With RPBE//rev-vdW-DF2, we obtain for the transfer of CH3 from Al(acac)(CH3)* to the surface, forming Al(acac)* and CH3*, on Rh(100) (acac: acetylacetonate) (remark: this method puts whole depositions too far uphill) a reaction energy (each species adsorbed separately) of 0.49 eV.
With HSE06-D3(BJ)//r2SCAN+rVV10, we obtain for the ligand transfer Cl* + Hhfac → hfac* + HCl, which hands hfac to a top Cu atom (originally bonded to 3 Cl) on CuCl(110) (1.60 nm² cell) (remark: not checked against measurements; the product has a lower form; the whole slab distorted, so it may not be the real surface) a reaction energy (from the separated reactants to the separated products) of 1.49 eV.
Calculations on the dissociation of adsorbed SiBr2I2 into adsorbed SiBrI2 and Br on Mo/Si-terminated tetragonal MoSi2(110) with optB88-vdW//rev-vdW-DF2 (remark: not checked against measurements) yield a reaction energy (each species adsorbed separately) of -0.75 eV.
Calculations on the reaction Zn-O + H2O → Zn-OH + H-O of one molecule with one Zn-O bond in non-crystalline ZnSnO3 (at one 1.98 Å bond picked for a low product, with the attacked Zn bonded to 5 O, and the leaving O to 2 Zn and 2 Sn at angles of 94°, 102° and 108° to the bond) with r2SCAN+rVV10 (remark: this method missed its lab check on reaction energies; a learned potential made the glass; other bonds change too; the search is unsure in glasses with a metal; the attacked bond doesn't fully break) yield a reaction energy (from the free gas and the empty glass, negative if favourable) of -0.42 eV.
Calculations on the decomposition of surface-bound CHCHCHCHC to surface-bound CCHCHCHC and hydrogen adatom on Pt(111) with optB88-vdW//rev-vdW-DF2 (remark: not checked against measurements) yield a reaction energy (each species adsorbed separately) of -0.20 eV.
With r2SCAN+rVV10//rev-vdW-DF2, we obtain for transfer of an H atom from adsorbed Mo((CH3)3CN)2(N(CH3)2)2 to the Mo(110) surface, giving Mo((CH3)3CN)2(CH3NCH2)(N(CH3)2)* + H*, with 14.3 Si atoms per nm² already adsorbed (1.75 nm² of surface per periodic cell) (remark: this method puts whole depositions too far uphill; an adsorbed state may be short-lived; the surface itself rearranges) a reaction energy (each species adsorbed separately) of -0.52 eV.
Calculations on the reaction cyclo[CH(SiI2)CHCHCHCH]* → cyclo[CH(SiI)CHCHCHCH]* + I* on Si/Ti-terminated C54-TiSi2(131) (axes a < b < c) with RPBE//rev-vdW-DF2 (remark: not checked against measurements) yield a reaction energy (each species adsorbed separately) of -0.67 eV.
With optB88-vdW//rev-vdW-DF2, we obtain for the reaction Ta(CH3)2(NH2)Cl2* → Ta(CH3)(NH2)Cl2* + CH3* on N-terminated ε-TaN(10-11) (remark: this method puts whole depositions too far uphill; a bond is so stretched that an adsorbate may be little more than its pieces) a reaction energy (each species adsorbed separately) of -0.83 eV.
With r2SCAN+rVV10//rev-vdW-DF2, we obtain for the reaction HCHO* → CH2* + O* on Ru(0001) precovered with 1.9 (EtCp) per nm² (1.59 nm² cell) (remark: not checked against measurements) a reaction energy (each species adsorbed separately) of -1.07 eV.
With HSE06-D3(BJ)//r2SCAN+rVV10, we obtain for the reaction O-H* + O-ZnCl* → (O)2Zn* + HCl (later ligand exchange; following O-H* + ZnCl2 → O-ZnCl* + HCl; the grafted Zn is bonded to one O and one OH of the surface) on amorphous SiO2 with 4.1 OH/nm² (cell cross-section 1.45 nm² parallel to the surface) (remark: not checked against measurements; may be largely strain; one patch of a glass that a learned potential made) a reaction energy (to the separated products) of 2.02 eV, a reaction energy (to the adsorbed products, before desorption) of 1.49 eV and a desorption energy of the gaseous product of 0.53 eV.
With RPBE//r2SCAN+rVV10, we obtain for the etch step (*NH)2(*O)Si(OH) + HF(g) → (*NH)2SiF(OH) + *OH (HF breaking the Si-O back bond) on amorphous Si2N2O with 1.7 NH2, 3.4 OH and 3.4 NH per nm² (at the Si that starts bonded to O at 1.62, O at 1.66, N at 1.70 and N at 1.73 Å, whose 1.66 Å bond breaks, 1.18 nm² cell) (remark: not checked against measurements; one patch of a glass that a learned potential made; one site of one small amorphous model; the product has a lower form; the surface is metastable, as it has a lower form) a reaction energy (from the separated reactants to the product, at the best site found) of -0.52 eV.
Calculations on CH2CHCH* → CH2CCH* + H* on Al/Rh-terminated RhAl(110) with 5.9 preadsorbed Al(CH3) per nm² (1.01 nm² of surface per periodic cell) with RPBE//rev-vdW-DF2 (remark: not checked against measurements; the layer rearranges into a higher form than its reference, and a lower one may exist; an adsorbed state may be short-lived) yield a reaction energy (each species adsorbed separately) of 0.58 eV.
Calculations on the reaction SiHCl3* → SiHCl2* + Cl* on Ni-terminated δ-Ni2Si(100) (axes b < a < c) precovered with 13.4 Si per nm² (1.05 nm² cell) with RPBE//rev-vdW-DF2 (remark: not checked against measurements; the surface itself rearranges) yield a reaction energy (each species adsorbed separately) of -1.37 eV.
With rev-vdW-DF2, we obtain for the surface reaction CH3CCHCCH2_ads → CH2CCHC_ads + CH3_ads at the Co/Si-terminated (110) surface of CoSi2 (remark: not checked against measurements) a reaction energy (each species adsorbed separately) of 0.84 eV.
With r2SCAN+rVV10, we obtain for the reaction TiCl3* → TiCl2* + Cl* (further dissociation; following TiCl4 → TiCl3* + Cl*; the grafted Ti is bonded to two Ge of the surface) on clean Ge(100)-p(2×2) with buckled dimers (cell cross-section 1.28 nm² parallel to the surface) (remark: not checked against measurements; a state may be no true minimum) a reaction energy of 0.84 eV.
With RPBE//rev-vdW-DF2, we obtain for the reaction Hf(CH3O)(MeCp)2(NH2)* → Hf(CH3OH)(MeCp)2(NH)* on Hf/N-terminated HfN(100) (remark: this method puts whole depositions too far uphill; a pose with a barely broken bond is lower) a reaction energy (each species adsorbed separately) of 2.16 eV.
Calculations on the reaction CHCCHCHCO* → CHCCHCHC* + O* on Ir(100) with r2SCAN+rVV10//rev-vdW-DF2 (remark: not checked against measurements) yield a reaction energy (each species adsorbed separately) of -0.01 eV.
With HSE06-D3(BJ)//r2SCAN+rVV10, we obtain for the etch step F(g) → F (on its neighbour Si), with the surface's Si-Si (the named bond) parted (the first reaction of F• near the Si-Si dimer bond of (*Si)2(*SiCl)SiCl) on dimer-reconstructed Si(100)-(2×1) surface with each dimer atom capped by one Cl (simulation cell with a 1.18 nm² cross-section parallel to the surface) (remark: not checked against measurements) a reaction energy (from the separated reactants to the product) of -3.57 eV.
Calculations on the ligand transfer F* + Al(C2H5)3 → C2H5* + AlF(C2H5)2, which hands C2H5 to a top Al atom (originally bonded to 6 F) on 6-coordinate surface site on α-AlF3(01-12) (simulation cell with a 1.92 nm² cross-section parallel to the surface) with HSE06-D3(BJ)//r2SCAN+rVV10 (remark: not checked against measurements; the product has a lower form) yield a reaction energy (from the most strongly bound state found to the separated products) of 3.03 eV.
Calculations on the reaction Al(CH3CH(CH2)CH3)3Cl* + RuCl3* → Al(CH3CH(CH2)CH3)2Cl* + Ru(CH3CH(CH2)CH3)Cl3* on Al/Ru-terminated RuAl(110) with RPBE//rev-vdW-DF2 (remark: this method puts whole depositions too far uphill) yield a reaction energy (each species adsorbed separately) of -1.51 eV.
Calculations on the reaction SiCl3* → SiCl2* + Cl* (decomposition of an adsorbed fragment; the group's Cl moves to a surface Si atom that is two bonds from its site, and its Si atom bonds to a surface Ge atom that is two bonds from its site) at the two atoms of one dimer (Si-SiCl3 and Si-Cl) on otherwise clean Si0.5Ge0.5(001)-(2×1) strained to the Si lattice constant (−2.0%) (cell cross-section 2.36 nm² parallel to the surface) with HSE06-D3(BJ)//r2SCAN+rVV10 (remark: not checked against measurements; one random arrangement of the alloy) yield a reaction energy (to the product, at the best site found) of -0.47 eV.
With optB88-vdW//rev-vdW-DF2, we obtain for the reaction CH3N(CH)NH2* → CH3NCH* + NH2* on W(110) (remark: not checked against measurements) a reaction energy (each species adsorbed separately) of -2.44 eV.
Calculations on the surface step Si2H6* + Cl* → SiH3SiH2* + HCl* on the Co/Si-terminated CoSi(100) surface at a preadsorbed Cl coverage of 8.5 nm⁻² (1.17 nm² of surface per periodic cell) with RPBE//rev-vdW-DF2 (remark: not checked against measurements; the surface itself rearranges; it may split as it lands; the layer rearranges into a higher form than its reference, and a lower one may exist) yield a reaction energy (each species adsorbed separately) of 1.07 eV.
Calculations on the ligand transfer O* + NbCl5 → O-NbCl4* + Cl*, which hands Cl to a top Sn atom (originally bonded to 5 O) on (110)-oriented rutile SnO2 with a bare surface (simulation cell with a 1.29 nm² cross-section parallel to the surface) with ωB97M-V//r2SCAN+rVV10 (remark: not checked against measurements; sensitive to the slab's thickness) yield a reaction energy (from the separated reactants to the product) of -3.32 eV.